WC gives an orthorhombic MgHN(110) slab (Ama2, No. 40) (d_slab = 5.3 Å) (remark: doubtful: it includes the strain energy of another functional's geometry) a surface energy γ of 1.04 J/m^2. r2SCAN+D4 predicts that an orthorhombic barium triselenide(001) slab (Cmcm, No. 63) (d_slab = 5.8 Å) has an ionisation energy of 4.95 eV. r2SCAN predicts that cubic CsRbInBiI6 (F-43m, No. 216) (remark: doubtful: the cell and its end members may not have kept one structure) has a mixing energy relative to Cs2InBiI6 and Rb2InBiI6 in the Fm-3m structure of 0.046 meV/atom. r2SCAN predicts that N replacing O (N_O) (site 1 of 4) in orthorhombic K2ZnSi2O6 (C2221, No. 20) (1-in-24 replacement) has a net μ_spin per cell of 1 Bohr magnetons and a largest on-site spin moment of 0.569 Bohr magnetons. PBEsol gives a hexagonal CaYPd4Al2(11-20) slab (P-6m2, No. 187) (d_slab = 10.8 Å) a work function Φ of 3.88 eV. HISS predicts that the (101) surface of BaAl2Te4 (P4/nbm) (7.8 Å film) has an electron affinity of 3.10 eV. MACE-MPA-0 (machine-learned potential) predicts that rhombohedral BaPdNiGa (R3m, No. 160) has an E_form of -0.48 eV/atom. PBEsol predicts that a neutral Ru-on-Co antisite (site 2 of 2) in MoRu4Co3 (Cmm2) (32-atom cell, from the pure elements) has a defect formation enthalpy ΔHf of -0.36 eV.